Simulation summary

r2SCAN meta-GGA predicts that CsRhPtGe2 in I-4m2, tetragonal has a computed VBM–CBM gap of 0.00 eV.